Simulation summary

## Ca2PtAu (P21/m), (010) surface, 8.8 Å film
MS0 results
remark: doubtful: it includes the strain energy of another functional's geometry
surface energy: 0.91 J/m²

## Cu2TlInS4 (I-4)
r²SCAN50 results
calculated gap between filled and empty levels: 3.064 eV

## monoclinic Pt3PdCoNiSi6 (#6)
r2SCAN results
elastic Debye temperature: 392.4 K

## InGa3Al4P8 (R3m)
B3LYP results
calculated widest gap near the Fermi level: 2.481 eV
calculated gap between filled and empty levels: 2.481 eV

## rhombohedral InAl3P3Sb(11-20) surface (#160), 10.1 Å thick film
HSE06 results
surface energy: 0.69 J/m²

## orthorhombic ZrNiSi2(100) surface (#63), 9.2 Å thick film
r2SCAN results
surface energy: 1.85 J/m²

## hexagonal ZnHg3S4 (#186)
Stillinger-Weber (force field) results
elastic Debye temperature: 206.6 K

## monoclinic Pd3Au8 (#12), mercury substitutional on gold (site 3 of 4), 1 in every 24 substituted
mBEEF results
remark: doubtful: it includes the strain energy of another functional's geometry
substitution energy: 0.04 eV

## tetragonal Ti6CN2 (#136)
PBEsol results
density of states within about 0.4 eV of the Fermi level: 0.550 states/eV per atom
shear modulus (Hill average): 130.2 GPa
Young's modulus (Hill average): 324.2 GPa
elastic constant C11: 340.5 GPa
elastic constant C12: 173.0 GPa
elastic constant C13: 112.0 GPa

## AgCu (P4mm), Li substituting for Ag (site 2 of 5), 1 in 20
r²SCAN+SOC results
remark: doubtful: it includes the strain energy of another functional's geometry
substitution energy: -0.39 eV

## Cu3Ga3Se2Te4 (C2), Pb substituting for Cu (site 1 of 3), 1 in 6
PBEsol results
calculated gap between filled and empty levels: 0.000 eV

## NiCu4 (I4/mmm), (101) surface, 7.4 Å film
PET-OMat-S (machine-learned potential) results
surface energy: 1.86 J/m²